DFT results

compound & symmetry & system & method & remark & result \\
\hline
ZrNbC & P3m1 & 1 + 1 superlattice & r2SCAN & - & calculated VBM–CBM gap 0.0 eV \\
tetragonal CoNiPd4 & P4/nmm, no. 129 & - & PET-OMat-S (machine-learned potential) & - & G_VRH 64.07 GPa; Young's modulus E in the Hill approximation 169.8 GPa; elastic stiffness coefficient c11 258.6 GPa; elastic stiffness coefficient c12 90.37 GPa; elastic stiffness coefficient c13 138.2 GPa; elastic stiffness coefficient c33 205.3 GPa \\
rhombohedral Cd3Co2Mg4Zn3 & R-3m, no. 166 & (2,2) superlattice & PBEsol & - & density ρ 6.124 g/cm^3; avg. NN distance rNN 2.680 angstrom; cell parameter a 5.305 angstrom; unit-cell parameter c 49.96 angstrom; mean Zn–neighbor distance (6 nearest neighbors) 2.592 angstrom; mean Cd–neighbor distance (6 nearest neighbors) 2.668 angstrom \\
Cu3Ru3Ir2 & P-3m1 & 2 + 2 superlattice & PBEsol & - & enthalpy of formation 0.1 eV atom⁻¹ \\
tetragonal CoGa2Ni & P4/mmm, no. 123 & (2,2) superlattice & PBEsol & - & cell volume per atom 12 A^3/atom \\
trigonal As2GaH2InRb2 & P3m1, no. 156 & (2,2) superlattice & PET-OMAD-S (machine-learned potential) & - & enthalpy of formation -0.3 eV atom⁻¹ \\
hexagonal CaGeHg & P6_3/mmc, no. 194 & - & r2SCAN-L & doubtful & D(E) averaged from about 0.4 eV below to about 0.4 eV above EF 0.198 states/eV per atom \\
trigonal Co2CuRu3 & P3m1, no. 156 & - & LDA & - & D(E) averaged from about 0.4 eV below to about 0.4 eV above EF 0.944 states/eV per atom; electron spin polarization in an energy window around EF -21.24 %; largest local spin magnetic moment μ_spin 1.551 μB \\